First-principles data

With HSE06 hybrid DFT, we obtain for the (Cl_C–Be_Si) defect complex in 4H-SiC (P6_3mc, hexagonal) (4H polytype, charge 0, spin 1/2, on the hexagonal site of C and the quasi-cubic site of Si, about C1 symmetry, nucleus: Si with 3 C at 1.83 Å, 1 Cl at 2.50 Å and 3 Si at 2.63 to 2.65 Å, with the most spin) a site spin magnetisation (Voronoi-cell integration) of 0.320 electrons, a local s-channel spin population (PAW-sphere projection) of 0.014 electrons, a site-projected net spin of p character (PAW sphere) of 0.135 electrons and an integrated d spin density inside the atomic PAW sphere of 0.014 electrons.
Calculations on interstitial carbon paired with off-centre substitutional fluorine on the ruthenium site in ruthenium metal (Ru) (P6₃/mmc) (supercell, N_sites = 96) with r2SCAN meta-GGA yield a pair separation r(C–F) for the most stable structure identified of 2.36 angstrom.
With GGA-PBEsol, we obtain for the band of the antisymmetric Hf-O stretch of OH bonded to two Hf (mixed with the Hf-O stretch of O bonded to two Hf; the lower in wavenumber of 2 such; 2 modes per cell) at the reacting site after the step O-HfCl3* + H2O → O-HfCl2(OH)* + HCl (earlier: HfCl4 binds at O-H and loses Cl as HCl) on amorphous HfO2 with 6.7 OH per nm² (1.2 nm² cell) (remark: not checked against measurements; one small patch, and a learned potential made the glass; the product may have lower forms; less sure, as it couples to atoms that were held) an integrated IR absorption intensity per cell, polarised along the surface normal of 2.5 km/mol.
With ωB97M-V/SMD//B3LYP-D4, we obtain for the first TS of the aqueous WO2(OH)-OWO2OH + HF reaction (W-O bond breaking, cluster model of WO3) (6 further explicit waters, etchant at 1 mol/L, a path on which the metal first binds the new group; at this point: W-F forms and H transfer) a W-O Wiberg bond order (bond to the leaving group) of 0.84, an IAO partial charge of the central W of 2.08 e, a leaving-oxygen IAO charge of -0.82 e and a Wiberg bond index of the forming W–F bond of 0.05.
With LDA on PBEsol geometries, we obtain for randomly placed Rh atoms on Ti sites in TiSi2 (Fddd) (2.9 per 100 lattice sites, or 9% of the Ti sites) a g(EF), electronic density of states per atom at the Fermi level of 0.35 states/(eV atom).
With harmonic transition-state theory on r2SCAN+rVV10//rev-vdW-DF2, we obtain for the dissociation of adsorbed Si2H6 into adsorbed SiH3SiH2 and adsorbed H on the Si-terminated (011) surface of PtSi (b < a < c setting) precovered with 5.1 F per nm² (slab cell with a surface area of 1.58 nm²) (remark: the same calculation in rev-vdW-DF2 missed its lab check on clean surfaces' barriers; it may split as it lands) a base-10 logarithm of the forward reaction rate constant in s⁻¹ at 200 °C of 8.5, a base-10 logarithm of the forward reaction rate constant in s⁻¹ at 300 °C of 9.2 and a base-10 logarithm of the forward reaction rate constant in s⁻¹ at 400 °C of 9.7.
With RPBE//rev-vdW-DF2, we obtain for the reaction SiH3N(CH3)2* → SiH2N(CH3)2* + H* on Si-terminated TaSi2(10-12) precovered with 11.8 Si per nm² (1.53 nm² cell) (remark: the saddle has no imaginary mode on a rigid slab) a forward activation barrier from the adsorbed reactant of 0.81 eV and an ETS − E(gas-phase reactant) of 0.71 eV.
With r2SCAN on r2SCAN+rVV10 geometries, we obtain for a surface Ti atom (bonded to 6 O; 1.4 Å below the adsorbate-free surface's top heavy atom) beside the adsorbed product of the step O-Ti(OEt)3* + H2O → O-Ti(OH)(OEt)2* + EtOH (earlier: Ti(OEt)4 monomer binds at O-H and loses OEt as EtOH) on hydroxylated anatase TiO2(001), with 4.7 terminal OH per nm² (coverage 0.78 per nm²) (remark: the real surface's full reconstruction is left out; the product may have lower forms) a Bader charge on Ti in the ground state of 2.29 e and a Bader charge on Ti in the core-hole state, including the charge of the hole of 2.09 e.
With HSE06 on r2SCAN geometries, we obtain for an In atom (bonded to 6 O; 2.57 Å from the defect) at interstitial H (charge +1; as a hydroxyl; nearest metals Zn at 2.2 Å, Zn at 2.5 Å, In at 2.6 Å, In at 2.6 Å and In at 2.8 Å) in amorphous In-Zn mixed oxide with a molar In-to-Zn ratio of 1:2 (remark: such values missed their lab check, which had only other elements; a learned potential made the glass) a ¹¹⁵In quadrupolar coupling constant C_Q of -107 MHz.
With LAK on r2SCAN geometries, we obtain for a Zn atom (bonded to 4 O; 3.40 Å from the defect) at an O vacancy (charge +2; the missing O was bonded to 2 In and 2 Zn; nearest metals Zn at 2.3 Å, In at 2.3 Å, In at 2.3 Å, Zn at 2.8 Å and Zn at 3.2 Å) in a-InGaZnO (In:Ga:Zn = 1:1:2) (remark: such values missed their lab check; a learned potential made the glass) a ⁶⁷Zn NMR quadrupolar coupling parameter C_Q of 28.9 MHz.
With r2SCAN+rVV10, we obtain for wurtzite Al0.67Sc0.33N with Zn on 4.17% of the cation sites and Si on 4.17% of the cation sites (stress-free, one quasi-random Al28Sc16Si2Zn2N48 cell, uniform polarization reversal through the layered hexagonal structure) (remark: this method missed its lab check; real films switch at far lower fields) an intrinsic coercive field from the maximum slope of the switching path, forward of 12.1 MV/cm and a homogeneous-switching coercive field from the path's steepest slope, backward of 12.1 MV/cm.
Calculations on Sn on La's site in hexagonal La2O3 (P-3m1) (net spin 0 μB at charge +1 and 1 μB at charge 0, in a metastable form at charge 0) with DD-r2SCAN (remark: one charge is never the lowest (negative U)) yield a transition level ε(1+/0) measured from the VBM of 3.99 eV and a donor ionization energy (1+/0) of 2.04 eV.
With PBEsol molecular dynamics, we obtain for one impact of a neutral 25 eV Ar atom on Si(100)-(2×1), with one H on each dimer atom, after adding 2.5 HCl per nm² (normal incidence, impact line 0.89 Å from a H atom 0.8 Å below the top and 0.40 Å from a Si atom 2.1 Å below the top, slab at 0 K) (remark: not checked against measurements; one trajectory, not a mean) a number of original slab bonds still broken between the remaining atoms after relaxation of 4 and a number of bonds formed in the slab between the remaining atoms after relaxation of 8.
Calculations on Ta at the Rh/SiO2 coincidence phase boundary, (111) plane of Rh against the O-terminated (0001) plane of α-quartz SiO2 (1 solute per 0.81 nm², 13:4 surface unit cell match, twist angle 13.9°, SiO2 strain -1.5% and -1.5%) with GGA-PBEsol (remark: not checked against measurements; an idealized interface, with no sites tried inside the SiO2; may depend strongly on the coverage) yield a solute binding energy at the most stable site relative to a substitutional site in bulk Rh, negative if bound of -2.25 eV.
With PBEsol (partly with r2SCAN force constants) + T-matrix, we obtain for W_Al in w-AlN (+2 charge state with 1 unpaired e⁻) (remark: not checked against measurements; the defect's scattering is probably a little low; a charged defect's resonance can depend on the cell's size; leaves out scattering by the defect's spin or reorientation; from a small supercell, whose images affect the defect strongly; the force constants are rough; sensitive to a small gap between the defect's levels) a lowest phonon scattering resonance frequency (sharp or broad) from phase-shift analysis of 2.4 THz.
With RPBE, we obtain for a stepped Pt(100) surface with a single Mn adatom at a close-packed step (remark: the same calculation in r2SCAN+rVV10 missed its lab check on metal adatoms) an atomic adsorption energy at the ascending step edge, relative to the free atom (negative if bound) of -4.297 eV.